Computed values

Q: What does r²SCAN give for tetragonal Y₂NiAuC (P4/mmm, No. 123)?
A: The plasma frequency is 4.63 eV, the rms Fermi velocity is 4.96 ×10⁵ m/s, the resistivity times mean free path is 12.1 ×10⁻¹⁶ Ω m², the lowest plasma frequency is 3.96 eV, the highest plasma frequency is 5.74 eV and the resistivity times mean free path along best axis is 7.88 ×10⁻¹⁶ Ω m².

Q: What does r²SCAN give for MgNiCuGa (F-43m)?
A: The plasma frequency is 7.50 eV, the rms Fermi velocity is 8.89 ×10⁵ m/s and the resistivity times mean free path is 7.84 ×10⁻¹⁶ Ω m².

Task: estimate the r²SCAN result for Pd4Au3Ga2 (C2/m).
Answer: plasma frequency 5.87 eV, rms Fermi velocity 8.65 ×10⁵ m/s, resistivity times mean free path 12.9 ×10⁻¹⁶ Ω m², lowest plasma frequency 4.02 eV, highest plasma frequency 7.06 eV and resistivity times mean free path along best axis 9.17 ×10⁻¹⁶ Ω m²

Q: What does r²SCAN give for tetragonal ScMnRuSi₂ (I-4m2, No. 119)?
A: The plasma frequency is 3.79 eV, the rms Fermi velocity is 5.08 ×10⁵ m/s, the resistivity times mean free path is 19.0 ×10⁻¹⁶ Ω m², the lowest plasma frequency is 3.62 eV, the highest plasma frequency is 4.11 eV and the resistivity times mean free path along best axis is 17.5 ×10⁻¹⁶ Ω m².

Task: estimate the r²SCAN result for rhombohedral Ni₃Be₂Si₂ (R3m, No. 160).
Answer: plasma frequency 5.81 eV, rms Fermi velocity 6.65 ×10⁵ m/s, resistivity times mean free path 10.7 ×10⁻¹⁶ Ω m², lowest plasma frequency 4.76 eV, highest plasma frequency 6.27 eV and resistivity times mean free path along best axis 9.27 ×10⁻¹⁶ Ω m²

Task: estimate the r²SCAN result for orthorhombic Sc₃Ni₃In (Cmcm, No. 63).
Answer: plasma frequency 3.16 eV, rms Fermi velocity 3.25 ×10⁵ m/s, resistivity times mean free path 17.4 ×10⁻¹⁶ Ω m², lowest plasma frequency 2.09 eV, highest plasma frequency 4.32 eV and resistivity times mean free path along best axis 9.65 ×10⁻¹⁶ Ω m²

Q: What does r²SCAN give for tetragonal Y₃ScCu₄ (P4/mmm, No. 123)?
A: The plasma frequency is 4.85 eV, the rms Fermi velocity is 5.65 ×10⁵ m/s, the resistivity times mean free path is 12.0 ×10⁻¹⁶ Ω m², the lowest plasma frequency is 4.10 eV, the highest plasma frequency is 5.18 eV and the resistivity times mean free path along best axis is 10.5 ×10⁻¹⁶ Ω m².

Task: estimate the r2SCAN+U result for A-site-ordered perovskite TmCu₃Mn₄O₁₂.
Answer: plasma frequency 2.04 eV, rms Fermi velocity 3.33 ×10⁵ m/s, resistivity times mean free path 41.7 ×10⁻¹⁶ Ω m² and spin polarisation of current 100 %

Task: estimate the r2SCAN+rVV10 result for monoclinic Y₄Bi₂SbAs (P2/m, No. 10).
Answer: plasma frequency 1.98 eV, rms Fermi velocity 6.05 ×10⁵ m/s, resistivity times mean free path 78.5 ×10⁻¹⁶ Ω m², lowest plasma frequency 1.86 eV, highest plasma frequency 2.19 eV and resistivity times mean free path along best axis 65.3 ×10⁻¹⁶ Ω m²

Q: What does r²SCAN give for monoclinic Sr₂PtGe (P2₁/m, No. 11)?
A: The plasma frequency is 1.97 eV, the rms Fermi velocity is 4.13 ×10⁵ m/s, the resistivity times mean free path is 60.7 ×10⁻¹⁶ Ω m², the lowest plasma frequency is 0.84 eV, the highest plasma frequency is 3.08 eV and the resistivity times mean free path along best axis is 28.2 ×10⁻¹⁶ Ω m².

Q: What does r²SCAN give for orthorhombic Ca₂La₃Mg₃ (Immm, No. 71)?
A: The plasma frequency is 2.07 eV, the rms Fermi velocity is 2.36 ×10⁵ m/s, the resistivity times mean free path is 29.9 ×10⁻¹⁶ Ω m², the lowest plasma frequency is 1.37 eV, the highest plasma frequency is 2.51 eV and the resistivity times mean free path along best axis is 20.9 ×10⁻¹⁶ Ω m².

Q: What does r²SCAN give for orthorhombic Nb₂Rh₃Pd₃ (Pmmm, No. 47)?
A: The plasma frequency is 3.67 eV, the rms Fermi velocity is 4.13 ×10⁵ m/s, the resistivity times mean free path is 18.4 ×10⁻¹⁶ Ω m², the lowest plasma frequency is 3.33 eV, the highest plasma frequency is 3.99 eV and the resistivity times mean free path along best axis is 14.5 ×10⁻¹⁶ Ω m².